First-principles data

VAl in Cmmm; HSE06 hybrid DFT; electronic DOS in a window of about ±0.2 eV centered on the Fermi energy 0.348 states/eV per atom; Fermi-surface average of vF 5.501 10⁵ m/s
Ga2Al2AsSb3 in P3m1, -1% (11-20) biaxial strain; DFT (PBEsol); electronic DOS in a window of about ±0.2 eV centered on the Fermi energy 0.035 states/eV per atom; E_strained − E_unstrained 1.941 meV per atom; mean biaxial stress (tension positive) -1.147 GPa
SrPtAuIn in R3m; AM05; electronic DOS in a window of about ±0.2 eV centered on the Fermi energy 0.430 states/eV per atom; Fermi-surface average of vF 7.444 10⁵ m/s
Sc4AsSb2Bi in P2/m, -1.2% (001) biaxial strain; r2SCAN meta-GGA; electronic DOS in a window of about ±0.2 eV centered on the Fermi energy 0.151 states/eV per atom; E_strained − E_unstrained 2.604 meV per atom; mean biaxial stress (tension positive) -1.450 GPa
YHfZr2N in P4/mmm, on the lattice of ScHfZr2N; mBEEF; electronic DOS in a window of about ±0.2 eV centered on the Fermi energy 0.885 states/eV per atom
CaFe2Si2 in I4/mmm, +1% uniaxial strain parallel to [100]; HSE06 hybrid DFT; electronic DOS in a window of about ±0.2 eV centered on the Fermi energy 0.398 states/eV per atom; spin polarisation in the vicinity of the Fermi level -19.61 %; maximum local spin moment 3.042 μB
TaRu5Si4 in P4/mmm; DFT-LDA; electronic DOS in a window of about ±0.2 eV centered on the Fermi energy 0.378 states/eV per atom
W2V3C5 in P-6m2; OFR2; electronic DOS in a window of about ±0.2 eV centered on the Fermi energy 0.715 states/eV per atom